Calculated properties

1. Y₃NS₃ in Pnma, #62: r²SCAN lattice vibrational free energy at 50 K 43 meV atom⁻¹, lattice vibrational free energy at 100 K 40 meV atom⁻¹, lattice vibrational free energy at 200 K 26 meV atom⁻¹, lattice vibrational free energy at 298 K 3 meV atom⁻¹, lattice vibrational free energy at 600 K -111 meV atom⁻¹, lattice vibrational free energy at 1000 K -320 meV atom⁻¹
2. As₂Se₃ in C2/m, #12: r²SCAN+rVV10 lattice vibrational free energy at 50 K 24 meV atom⁻¹, lattice vibrational free energy at 100 K 18 meV atom⁻¹, lattice vibrational free energy at 200 K -6 meV atom⁻¹, lattice vibrational free energy at 298 K -42 meV atom⁻¹, lattice vibrational free energy at 600 K -196 meV atom⁻¹, lattice vibrational free energy at 1000 K -460 meV atom⁻¹
3. NbSb₃O₈ in Pc, #7: r²SCAN lattice vibrational free energy at 50 K 66 meV atom⁻¹, lattice vibrational free energy at 100 K 64 meV atom⁻¹, lattice vibrational free energy at 200 K 54 meV atom⁻¹, lattice vibrational free energy at 298 K 37 meV atom⁻¹, lattice vibrational free energy at 600 K -52 meV atom⁻¹, lattice vibrational free energy at 1000 K -226 meV atom⁻¹
4. ScInF₆ in R3̄, #148: r²SCAN lattice vibrational free energy at 50 K 50 meV atom⁻¹, lattice vibrational free energy at 100 K 48 meV atom⁻¹, lattice vibrational free energy at 200 K 34 meV atom⁻¹, lattice vibrational free energy at 298 K 12 meV atom⁻¹, lattice vibrational free energy at 600 K -95 meV atom⁻¹, lattice vibrational free energy at 1000 K -295 meV atom⁻¹
5. Nb₃Se₄ in P6₃/m, #176: r²SCAN lattice vibrational free energy at 50 K 33 meV atom⁻¹, lattice vibrational free energy at 100 K 30 meV atom⁻¹, lattice vibrational free energy at 200 K 13 meV atom⁻¹, lattice vibrational free energy at 298 K -15 meV atom⁻¹, lattice vibrational free energy at 600 K -142 meV atom⁻¹, lattice vibrational free energy at 1000 K -370 meV atom⁻¹
6. Sr₂ZnRhO₆ in P2₁/c, #14: r²SCAN lattice vibrational free energy at 50 K 54 meV atom⁻¹, lattice vibrational free energy at 100 K 52 meV atom⁻¹, lattice vibrational free energy at 200 K 40 meV atom⁻¹, lattice vibrational free energy at 298 K 19 meV atom⁻¹, lattice vibrational free energy at 600 K -82 meV atom⁻¹, lattice vibrational free energy at 1000 K -273 meV atom⁻¹
7. Ca₂SnI₆ in P3̄1m, #162: r²SCAN+rVV10 lattice vibrational free energy at 50 K 15 meV atom⁻¹, lattice vibrational free energy at 100 K 5 meV atom⁻¹, lattice vibrational free energy at 200 K -29 meV atom⁻¹, lattice vibrational free energy at 298 K -74 meV atom⁻¹, lattice vibrational free energy at 600 K -260 meV atom⁻¹, lattice vibrational free energy at 1000 K -565 meV atom⁻¹
8. Ti6C5 in C2/m: r²SCAN lattice vibrational free energy at 50 K 80 meV atom⁻¹, lattice vibrational free energy at 100 K 80 meV atom⁻¹, lattice vibrational free energy at 200 K 75 meV atom⁻¹, lattice vibrational free energy at 298 K 65 meV atom⁻¹, lattice vibrational free energy at 600 K 0.0 meV atom⁻¹, lattice vibrational free energy at 1000 K -141 meV atom⁻¹
9. Ca6VN5 in P63/mcm: r²SCAN lattice vibrational free energy at 50 K 55 meV atom⁻¹, lattice vibrational free energy at 100 K 53 meV atom⁻¹, lattice vibrational free energy at 200 K 42 meV atom⁻¹, lattice vibrational free energy at 298 K 23 meV atom⁻¹, lattice vibrational free energy at 600 K -75 meV atom⁻¹, lattice vibrational free energy at 1000 K -262 meV atom⁻¹
10. Rb2NaCrF6 in Fm-3m: r²SCAN+U lattice vibrational free energy at 50 K 44 meV atom⁻¹, lattice vibrational free energy at 100 K 41 meV atom⁻¹, lattice vibrational free energy at 200 K 26 meV atom⁻¹, lattice vibrational free energy at 298 K 1 meV atom⁻¹, lattice vibrational free energy at 600 K -115 meV atom⁻¹, lattice vibrational free energy at 1000 K -327 meV atom⁻¹
11. Cu2CdGeTe2Se2 in Fmm2: r²SCAN+rVV10 lattice vibrational free energy at 50 K 23 meV atom⁻¹, lattice vibrational free energy at 100 K 17 meV atom⁻¹, lattice vibrational free energy at 200 K -8 meV atom⁻¹, lattice vibrational free energy at 298 K -45 meV atom⁻¹, lattice vibrational free energy at 600 K -202 meV atom⁻¹, lattice vibrational free energy at 1000 K -469 meV atom⁻¹
12. RhTe₆I₃ in R3̄c, #167: r²SCAN+rVV10 lattice vibrational free energy at 50 K 18 meV atom⁻¹, lattice vibrational free energy at 100 K 9 meV atom⁻¹, lattice vibrational free energy at 200 K -21 meV atom⁻¹, lattice vibrational free energy at 298 K -64 meV atom⁻¹, lattice vibrational free energy at 600 K -239 meV atom⁻¹, lattice vibrational free energy at 1000 K -531 meV atom⁻¹
13. TaBe₃ in R3̄m, #166: r²SCAN lattice vibrational free energy at 50 K 79 meV atom⁻¹, lattice vibrational free energy at 100 K 78 meV atom⁻¹, lattice vibrational free energy at 200 K 72 meV atom⁻¹, lattice vibrational free energy at 298 K 59 meV atom⁻¹, lattice vibrational free energy at 600 K -12 meV atom⁻¹, lattice vibrational free energy at 1000 K -160 meV atom⁻¹
14. SrIr₂Ge₂ in I4/mmm, #139: r²SCAN lattice vibrational free energy at 50 K 29 meV atom⁻¹, lattice vibrational free energy at 100 K 24 meV atom⁻¹, lattice vibrational free energy at 200 K 4 meV atom⁻¹, lattice vibrational free energy at 298 K -27 meV atom⁻¹, lattice vibrational free energy at 600 K -166 meV atom⁻¹, lattice vibrational free energy at 1000 K -410 meV atom⁻¹
15. Fe₂VAl in Fm3̄m, #225: r²SCAN lattice vibrational free energy at 50 K 54 meV atom⁻¹, lattice vibrational free energy at 100 K 53 meV atom⁻¹, lattice vibrational free energy at 200 K 46 meV atom⁻¹, lattice vibrational free energy at 298 K 29 meV atom⁻¹, lattice vibrational free energy at 600 K -59 meV atom⁻¹, lattice vibrational free energy at 1000 K -235 meV atom⁻¹
16. BiAlRhO6 in P-31c: r²SCAN lattice vibrational free energy at 50 K 71 meV atom⁻¹, lattice vibrational free energy at 100 K 70 meV atom⁻¹, lattice vibrational free energy at 200 K 62 meV atom⁻¹, lattice vibrational free energy at 298 K 48 meV atom⁻¹, lattice vibrational free energy at 600 K -30 meV atom⁻¹, lattice vibrational free energy at 1000 K -189 meV atom⁻¹
17. TlInS₂ in R3̄m, #166: r²SCAN lattice vibrational free energy at 50 K 24 meV atom⁻¹, lattice vibrational free energy at 100 K 17 meV atom⁻¹, lattice vibrational free energy at 200 K -9 meV atom⁻¹, lattice vibrational free energy at 298 K -47 meV atom⁻¹, lattice vibrational free energy at 600 K -206 meV atom⁻¹, lattice vibrational free energy at 1000 K -476 meV atom⁻¹
18. ErVO4 in I41/a: r²SCAN lattice vibrational free energy at 50 K 72 meV atom⁻¹, lattice vibrational free energy at 100 K 71 meV atom⁻¹, lattice vibrational free energy at 200 K 62 meV atom⁻¹, lattice vibrational free energy at 298 K 46 meV atom⁻¹, lattice vibrational free energy at 600 K -38 meV atom⁻¹, lattice vibrational free energy at 1000 K -203 meV atom⁻¹
19. NdNbO4 in C2/c: r²SCAN lattice vibrational free energy at 50 K 65 meV atom⁻¹, lattice vibrational free energy at 100 K 64 meV atom⁻¹, lattice vibrational free energy at 200 K 54 meV atom⁻¹, lattice vibrational free energy at 298 K 36 meV atom⁻¹, lattice vibrational free energy at 600 K -54 meV atom⁻¹, lattice vibrational free energy at 1000 K -228 meV atom⁻¹
20. ZnBeS2 in P3m1: r²SCAN lattice vibrational free energy at 50 K 55 meV atom⁻¹, lattice vibrational free energy at 100 K 53 meV atom⁻¹, lattice vibrational free energy at 200 K 42 meV atom⁻¹, lattice vibrational free energy at 298 K 23 meV atom⁻¹, lattice vibrational free energy at 600 K -73 meV atom⁻¹, lattice vibrational free energy at 1000 K -258 meV atom⁻¹
21. Ga₂GeO₅ in Pnnm, #58: r²SCAN lattice vibrational free energy at 50 K 75 meV atom⁻¹, lattice vibrational free energy at 100 K 74 meV atom⁻¹, lattice vibrational free energy at 200 K 66 meV atom⁻¹, lattice vibrational free energy at 298 K 51 meV atom⁻¹, lattice vibrational free energy at 600 K -28 meV atom⁻¹, lattice vibrational free energy at 1000 K -187 meV atom⁻¹
22. Fe₂MoO₄ in C2/m, #12: r²SCAN+U lattice vibrational free energy at 50 K 64 meV atom⁻¹, lattice vibrational free energy at 100 K 63 meV atom⁻¹, lattice vibrational free energy at 200 K 55 meV atom⁻¹, lattice vibrational free energy at 298 K 40 meV atom⁻¹, lattice vibrational free energy at 600 K -45 meV atom⁻¹, lattice vibrational free energy at 1000 K -212 meV atom⁻¹
23. KAgF₃ in Pnma, #62: r²SCAN lattice vibrational free energy at 50 K 34 meV atom⁻¹, lattice vibrational free energy at 100 K 30 meV atom⁻¹, lattice vibrational free energy at 200 K 11 meV atom⁻¹, lattice vibrational free energy at 298 K -19 meV atom⁻¹, lattice vibrational free energy at 600 K -151 meV atom⁻¹, lattice vibrational free energy at 1000 K -386 meV atom⁻¹
24. Cs₂CuNbSe₄ in Fddd, #70: r²SCAN+rVV10 lattice vibrational free energy at 50 K 22 meV atom⁻¹, lattice vibrational free energy at 100 K 14 meV atom⁻¹, lattice vibrational free energy at 200 K -15 meV atom⁻¹, lattice vibrational free energy at 298 K -56 meV atom⁻¹, lattice vibrational free energy at 600 K -223 meV atom⁻¹, lattice vibrational free energy at 1000 K -505 meV atom⁻¹